DFT results

formula  space group  case  method  HSE06 migration energy for three-dimensional vacancy-mediated Li diffusion [eV]
lithium manganese dioxide  P21/c  -  a search for hops corrected in HSE06 (with a learned potential, which alone relaxed some or all structures)  0.91
lithium gallium nitride  Ia-3  ion: Li, by: vacancy, directions: 3  a search for hops corrected in HSE06 (with a learned potential, which alone relaxed some or all structures)  0.17
wurtzite lithium fluoride  -  ion: Li, by: vacancy, directions: 3  a search for hops corrected in HSE06 (with a learned potential, which alone relaxed some or all structures)  0.47